Calculated properties

compound; space group; system; functional; formation enthalpy [eV]
GaAl3N4; P-43m; neutral Ga vacancy, Ga-rich; r²SCAN; 7.41
CaNiGe2; Cmcm, no. 63; neutral nickel monovacancy (VNi), Ni-rich; r²SCAN; 1.23